Computed values

When a defect pair of a Ge substitutional on Si and a vanadium substitutional on Si in 4H-SiC (4H polytype, charge 0, spin 1/2, on the hexagonal site of Si and the quasi-cubic site of Si, about Cs symmetry, nucleus: C with 2 Si at 1.86 Å, 1 Ge at 1.96 Å and 1 V at 1.98 Å, 1.98 Å from the atom with the most spin) is calculated with HSE06 hybrid DFT, the A_iso(¹³C) is -21.5 MHz, the b(¹³C) (where A∥ = a + 2b) is -1.00 MHz, the atomic spin population (Voronoi partitioning) is -0.013 electrons, the s-projected spin magnetization within the atom's PAW sphere is -0.003 electrons and the integrated p spin density inside the atomic PAW sphere is -0.017 electrons.
We ran r2SCAN meta-GGA on diffusion of Re along the Rh(111)–α-Al2O3(0001) coincidence boundary, Al2O3 being Al-terminated (3:1 supercell match, relative rotation 30°, with the strain (-2.2% and -2.2%) applied to Al2O3) (remark: this method missed its lab check; an idealized interface; not relaxed in its magnetic state; the cell's two interfaces act on each other across the thin layer) and found that its segregation energy relative to the most stable site in bulk Rh (negative = favourable) is -0.25 eV.
We ran RPBE-D3//r²SCAN+rVV10 on SiF4 adsorbed on bare bixbyite Y2O3(111) (coverage 0.52 per nm², intact) (remark: not checked against measurements; at best metastable, as a reacted form is lower in r2SCAN+rVV10) and found that its E_ads (negative for stable adsorption) is -1.67 eV.
When Ge on Si's site near the interface of SiO2 on Si0.5Ge0.5(001) strained to Si (5.8 Å into the amorphous SiO2 from interface 1, at a site bonded to 4 O, Fermi level at the VBM of Si0.5Ge0.5, against Ge and Si) is calculated with HSE06 hybrid DFT (remark: one site in one model; not checked against measurements), the formation energy (q = 0) is 3.68 eV.
When the bond-breaking step that turns adsorbed SiH2I into adsorbed SiH2 plus iodine adatom on Si/Ti-terminated Ti5Si3(0001) is calculated with optB88-vdW//rev-vdW-DF2 (remark: the same calculation in rev-vdW-DF2 missed its lab check; the program warned about an electronic state; a lower path, on which other bonds change too, may exist; a much lower path may exist; no saddle was found on the path), the top of the proposed energy profile, referenced to the adsorbed reactant is 1.13 eV.
When antipolar orthorhombic ZrO2 (Pbca) with 3.12% C substitution on the anion sublattice and 3.12% compensating vacancies on the O sublattice (Zr32C2O60 supercell, zero stress) is calculated with r2SCAN meta-GGA (remark: not checked against measurements), the shortest axis of the pseudocubic unit cell is 5.077 Å, the intermediate pseudocubic lattice parameter is 5.123 Å and the largest of the three pseudocubic cell lengths is 5.247 Å.
When a Zn atom (bonded to 4 O; 3.96 Å from the defect) at an O vacancy holding two H (charge 0; as two H on metals; the missing O was bonded to 3 In; nearest metals In at 2.0 Å, In at 2.3 Å, In at 2.5 Å, Zn at 2.9 Å and In at 3.4 Å) in In-Zn-O in the amorphous phase (In:Zn at. ratio 5:1) is calculated with HSE06 on r²SCAN geometries (remark: such values missed their lab check; a learned potential made the glass), the ⁶⁷Zn NQCC (C_Q) is 21.6 MHz.
We ran HISS + one-dimensional multiphonon theory with HSE06 coupling on a C substitutional on Al (C_Al) in alpha-Al2O3 (M_tot = 1 μ_B at q = +2, M_tot = 0 μ_B at q = +1) (remark: such values missed their lab check badly, and real capture can be far faster) and found that its direct MPE hole capture cross section at 300 K (initial charge +1) is 1.9e-18 cm².